DFT results

| compound | symmetry | method | shear modulus [GPa] | E-modulus [GPa] |
|---|---|---|---|---|
| CaTi4SiN3 | Cmcm | r2SCAN | 64 | 163 |
| hexagonal Ti9Ge2N8 | No. 194 | r2SCAN | 152 | 376 |
| Bi2Al4O9 | Pbam | PBEsol | 72 | 177 |
| orthorhombic Ni2Pd4GaSi5 | No. 26 | r2SCAN | 65 | 171 |
| NbNi6Al | P63/mmc | r2SCAN | 104 | 268 |
| tetragonal SrSi2S5 | No. 122 | r2SCAN | 17 | 45 |
| tetragonal K2PbHgTe4 | No. 121 | r2SCAN+rVV10 | 11 | 28 |
| orthorhombic LiMg2Te2I | No. 36 | r2SCAN+rVV10 | 10 | 26 |
| Na2BaO2 | P-3m1 | r2SCAN+rVV10 | 36 | 92 |
| monoclinic ZrTi11O24 | No. 8 | r2SCAN | 64 | 172 |
| triclinic KHC2O | No. 1 | r2SCAN+rVV10 | 24 | 60 |
| tetragonal BaCa2Ru2O7 | No. 136 | r2SCAN+rVV10 | 70 | 184 |
| rhombohedral Li2Ni2Ga3 | No. 166 | r2SCAN | 57.7 | 143 |
| monoclinic Ca14Ti13H2O39 | No. 6 | r2SCAN | 77 | 195 |
| RbV3O8 | P21/m | r2SCAN+rVV10 | 23 | 57 |
| SiS2 | P42/nmc | r2SCAN | 18 | 45 |
| tetragonal MgPd4 | No. 87 | r2SCAN | 52 | 140 |
| tetragonal K3SiF7 | No. 127 | r2SCAN | 18 | 47 |
| Ni2FeO2(BO3) | Pbam | r2SCAN+U | 83 | 218 |
| hexagonal RbTa7Mo2N10 | No. 194 | r2SCAN+rVV10 | 192 | 475 |
| monoclinic Zn2In2GaAs3Te2 | No. 5 | r2SCAN+rVV10 | 29 | 75 |
| monoclinic LiCaLaWO6 | No. 4 | r2SCAN | 54 | 139 |
| tetragonal VFe3B4 | No. 115 | r2SCAN | 195 | 459 |
| orthorhombic Mg2GaGe2P5 | No. 20 | r2SCAN | 39 | 100 |
| NaHf2N3 | Fddd | r2SCAN | 145 | 344 |
| MnAl2B | Pmmm | r2SCAN | 63 | 155 |
| orthorhombic CaSmPt2 | No. 38 | r2SCAN | 33 | 87 |
| Nd3Ru4Ge13 | Pm-3n | r2SCAN | 59 | 152 |
| monoclinic SrHf20S12 | No. 10 | PBEsol | 69 | 173 |
| Cs2Ca2BiSb | Pmma | r2SCAN+rVV10 | 9 | 23 |
| hexagonal LaAu5 | No. 191 | r2SCAN | 27 | 75 |
| triclinic Al3WMo4O20 | No. 2 | r2SCAN+U | 26 | 64 |